First-principles data

compound; space group; method; result
Sr4Cu2Au5; P2/m; r²SCAN; DOS at E_F with SOC 0.31 per eV per atom
PdTeSe3; P-1; r²SCAN+rVV10; energy separation ΔE to the next valence band 0.07 eV